SrPtAl (P-62m), on the lattice of CaPtAl
functional: BLYP
DOS within ~0.2 eV of EF: 0.496 states/eV per atom

WNbTiN3 (P-6)
functional: r²SCAN
DOS within ~0.2 eV of EF: 0.056 states/eV per atom

BaCaN4 (C2), -1% biaxial strain in the (001) plane
functional: r2SCAN+D3(BJ)
DOS within ~0.2 eV of EF: 0.460 states/eV per atom

B3N2As (P3m1), at 6 GPa
functional: LAK
DOS within ~0.2 eV of EF: 0.060 states/eV per atom

AlB3P2As2 (P3m1)
functional: MN15-L
DOS within ~0.2 eV of EF: 0.108 states/eV per atom

Cu2Ni (P-3m1), +1.5% [11-20] uniaxial strain
functional: r²SCAN
DOS within ~0.2 eV of EF: 0.571 states/eV per atom
mean Fermi speed: 4.962 10⁵ m/s
strain-induced change in total energy: 1.660 meV per atom
longitudinal stress in uniaxial tension (+) or compression (−): 2.958 GPa

AgNi3Co2 (P4/mmm)
functional: r2SCAN+SOC
DOS within ~0.2 eV of EF: 0.837 states/eV per atom
largest atomic spin magnetic moment: 2.013 μ_B
magnitude of the largest atomic orbital magnetic moment: 0.080 μ_B

Al7AgCa2 (P-4m2)
functional: r2SCAN+SOC
DOS within ~0.2 eV of EF: 0.177 states/eV per atom

SnScTe (P4/nmm), (001)-plane biaxial strain: +0.5%
functional: LDA
DOS within ~0.2 eV of EF: 0.503 states/eV per atom
strain-induced change in total energy: 0.621 meV per atom
mean in-plane stress σ∥ (positive = tensile): 0.839 GPa

AlPtMg2 (P6_3/mmc)
functional: PBEsol
DOS within ~0.2 eV of EF: 0.292 states/eV per atom
G_Hill: 54.34 GPa
polycrystalline Young's modulus (Hill): 137.1 GPa
C11: 190.4 GPa
C12: 84.40 GPa
C13: 48.73 GPa

NbWSi2 (P4mm)
functional: HSE06
DOS within ~0.2 eV of EF: 0.310 states/eV per atom
mean Fermi speed: 5.198 10⁵ m/s

infinite-layer CuCaO2, +1% [100] uniaxial strain
functional: HSE06
DOS within ~0.2 eV of EF: 0.140 states/eV per atom
strain-induced change in total energy: 0.648 meV per atom
longitudinal stress in uniaxial tension (+) or compression (−): 1.771 GPa

Al5Si (P-62m)
functional: r²SCAN
DOS within ~0.2 eV of EF: 0.417 states/eV per atom
intraband plasma frequency ωp (isotropic average): 11.56 eV
intraband plasma frequency ωp (E ∥ ab): 11.48 eV
direction-averaged resistivity scaling figure of merit (ρ0λ): 5.581 10⁻¹⁶ Ω m²
basal-plane ρλ: 5.694 10⁻¹⁶ Ω m²

AlTi3C (Pm-3m)
functional: WC
DOS within ~0.2 eV of EF: 0.597 states/eV per atom

GaSr2O4 (I4/mmm)
functional: rMS-RPBEl
remark: doubtful: the average over energy may be far from the value at the Fermi level itself, and can even change the other way
DOS within ~0.2 eV of EF: 1.329 states/eV per atom

CuIrMg4 (I422)
functional: WC
DOS within ~0.2 eV of EF: 0.217 states/eV per atom

Rh2Ta (Cmmm), (001)-plane biaxial strain: +1.6%
functional: PBEsol
DOS within ~0.2 eV of EF: 0.473 states/eV per atom
strain-induced change in total energy: 8.704 meV per atom
mean in-plane stress σ∥ (positive = tensile): 5.917 GPa

ZrPd2 (I4/mmm), on the lattice of TiPd2
functional: PBEsol
DOS within ~0.2 eV of EF: 0.569 states/eV per atom

SrNi2Si2 (I4/mmm)
functional: optB88-vdW
DOS within ~0.2 eV of EF: 0.616 states/eV per atom

Pd2Nb (Immm)
functional: HSE06
DOS within ~0.2 eV of EF: 0.482 states/eV per atom
mean Fermi speed: 6.766 10⁵ m/s

PdFe3C (Pm-3m)
functional: AM05+SOC
DOS within ~0.2 eV of EF: 1.093 states/eV per atom
largest atomic spin magnetic moment: 2.434 μ_B
magnitude of the largest atomic orbital magnetic moment: 0.061 μ_B

VRu2Zn (P4/mmm), -1.5% uniaxial strain along [110]
functional: HSE06
DOS within ~0.2 eV of EF: 0.463 states/eV per atom
mean Fermi speed: 4.772 10⁵ m/s
strain-induced change in total energy: 2.999 meV per atom
longitudinal stress in uniaxial tension (+) or compression (−): -4.844 GPa

GaInCu6 (P-6m2)
functional: r2SCAN+SOC
DOS within ~0.2 eV of EF: 0.298 states/eV per atom

Hf2SiN (Immm)
functional: r²SCAN
DOS within ~0.2 eV of EF: 0.416 states/eV per atom
mean Fermi speed: 4.741 10⁵ m/s
G_Hill: 60.37 GPa
polycrystalline Young's modulus (Hill): 160.6 GPa
Poisson's ratio (Hill): 0.330
vL (polycrystal): 4.669 km/s

Al2Ag2La (I4/mmm), (110)-plane biaxial strain: -0.75%
functional: SCAN+rVV10
DOS within ~0.2 eV of EF: 0.556 states/eV per atom
strain-induced change in total energy: 0.803 meV per atom
mean in-plane stress σ∥ (positive = tensile): -0.837 GPa

Nb3CN2 (Cm)
functional: BLYP
DOS within ~0.2 eV of EF: 0.499 states/eV per atom

Ir5Ru (Cmmm)
functional: LDA
DOS within ~0.2 eV of EF: 0.877 states/eV per atom

AlCuPdRh (F-43m)
functional: HSE06
DOS within ~0.2 eV of EF: 0.163 states/eV per atom
mean Fermi speed: 10.05 10⁵ m/s

GaIrMg (I4mm), (001)-plane biaxial strain: -1%
functional: LDA (VWN)
DOS within ~0.2 eV of EF: 0.364 states/eV per atom
mean Fermi speed: 3.376 10⁵ m/s

HfIrCu (Cmcm)
functional: r2SCAN+rVV10
DOS within ~0.2 eV of EF: 0.543 states/eV per atom

ScCaSe2 (P4/mmm)
functional: rSCAN
DOS within ~0.2 eV of EF: 0.420 states/eV per atom
mean Fermi speed: 5.527 10⁵ m/s

Hf2IrPtCu2Al2 (P-4m2)
functional: r2SCAN+SOC
DOS within ~0.2 eV of EF: 0.475 states/eV per atom